Calculated properties

the gas-phase dissociative ionization e⁻ + MoCl3I → MoCl3⁺ + I + 2 e⁻; CCSD(T)//ωB97X-D3(BJ) (remark: not checked against measurements; some of this molecule's thresholds have a large triples correction); thermochemical onset at 0 K: 11.06 eV
gaseous Ir(Me-amd)(C2H4), name: (N,N'-dimethylacetamidinato)(ethylene)iridium; ωB97X-D3(BJ); length of the shortest bond between central Ir and ligand N: 1.983 Å; max. central atom-ligand distance d(Ir-N): 2.101 Å; length of the shortest bond between central Ir and ligand C: 2.068 Å; max. central atom-ligand distance d(Ir-C): 2.076 Å; smallest C2H4-Ir-N angle: 108 degrees; largest C2H4-Ir-N angle: 172 degrees
CuAl2 (space group I4/mcm), Mg migration by the vacancy mechanism, on Al's site, paired with a vacancy of Al; r²SCAN (remark: not checked against measurements; an upper bound; activation energies built on it missed their lab check); migration barrier within the (110) plane: 1.06 eV; upper limit on the migration energy for diffusion in all three dimensions: 1.47 eV; E_saddle,max (solute hops) − E_min (solute–vacancy pair): 0.78 eV
orthorhombic Ca3Pd intermetallic (space group Pnma), r2SCAN cell and atomic positions, with b > a > c; GGA-PBEsol; Sharvin conductance per unit area through the (001) plane: 0.289 ×10¹⁵ S/m²; Sharvin conductance per unit area through the (100) plane: 0.260 ×10¹⁵ S/m²; Sharvin conductance per unit area through the (010) plane: 0.210 ×10¹⁵ S/m²; Sharvin conductance per unit area through the (110) plane: 0.251 ×10¹⁵ S/m²; Sharvin conductance per unit area through the (101) plane: 0.266 ×10¹⁵ S/m²; Sharvin conductance per unit area through the (011) plane: 0.268 ×10¹⁵ S/m²
Hf0.5Zr0.5O2:Ge (6.25 cat%) in the monoclinic P21/c phase, -1% biaxial strain relative to the polar phase's (111) plane, lowest-energy orientation for this phase, one Hf15Zr15Ge2O64 SQS cell; r2SCAN+rVV10 (remark: not checked against measurements; the monoclinic phase is strongly distorted); energy referenced to the polar Pca21 film: -1.2 meV per formula unit
amorphous In2O3, H atom (neighbours In at 1.84 Å (which has 5 O), In at 2.20 Å (3 O); nearest O at 2.62 and 2.73 Å) at an O vacancy holding two H (charge 0; as two H on metals; the missing O was bonded to 4 In; nearest metals In at 2.0 Å, In at 2.1 Å, In at 2.9 Å, In at 3.2 Å and In at 3.6 Å); HSE06 on r2SCAN geometries (remark: such values missed their lab check, which had only other elements; a learned potential made the glass; the structure isn't a minimum in HSE06); ²H quadrupole coupling constant C_Q: 0.046 MHz; electric field gradient asymmetry parameter: 0.26
hexagonal Ru (space group P6_3/mmc), Pb_Ru at the (0001) I1 stacking fault; PBEsol on r2SCAN geometries (remark: not checked against measurements; the reference site may not be converged); segregation energy at the site closest to the fault plane (negative = bound): -0.662 eV
β-Si3N4(0001) surface terminated with 6.0 NH2 and 6.0 NH per nm², band of the antisymmetric C-H stretch of CH3 bonded to Si (4 modes per cell) at the reacting site after the step N-H* + SiMe2(NMe2)2 → N-SiMe2(NMe2)* + HNMe2, in-plane cell area of 1.5 nm²; GGA-PBEsol (remark: not checked against measurements; the product may have lower forms); IR band intensity per simulation cell (electric field along the surface normal): 11 km/mol
scission of surface-bound Al(CH3)3Cl into surface-bound Al(CH3)2Cl and CH3 on the Al/Ir termination of IrAl(110); rev-vdW-DF2; dTS(Al-C), breaking bond: 2.77 Å; TS imaginary mode frequency with a frozen slab (absolute value): 22 cm⁻¹; Q_ads^TS (Bader, net): -0.28 e; ΔZPE‡ (forward): -0.01 eV
•Si≡Si3 defect near the HfSiO4/Si(001) interface, 0.5 Å into the Si from interface 2, the lower (001) face of Si against HfSiO4, total charge 0, reaction: Si• + H2 → Si-H + H; HISS (remark: one path at one site in one model; the released atom ends up bonded, not free; an end point may not be fully relaxed; more than one step, with one saddle converged; the same calculation in HSE06 missed its lab check); activation energy of the forward reaction: 1.08 eV
native oxide of Co metal (wurtzite CoO(0001) model, 5.7 bridging OH groups per nm²), reaction HfCl4 → HfCl3* + Cl*, A = 1.40 nm² per cell; optB88-vdW//r2SCAN+rVV10 (remark: r2SCAN+rVV10 missed its lab check on barriers; includes a rearrangement of the surface; this method nearly closes the oxide's gap); surface reaction barrier starting from the adsorbed state: 0.34 eV
wurtzite Ga0.75Sc0.25N with 16.7% La on the cation sublattice, zero stress, one Ga28Sc12La8N48 special quasirandom structure (SQS), single-domain; r²SCAN (remark: the same calculation in r2SCAN+rVV10 missed its lab check); piezoelectric charge constant d33: 14.5 pm/V; piezoelectric charge constant d31: -6.5 pm/V; piezoelectric charge constant d15: -7.8 pm/V; substrate-clamped piezoelectric response d33,f along c: 7.69 pm/V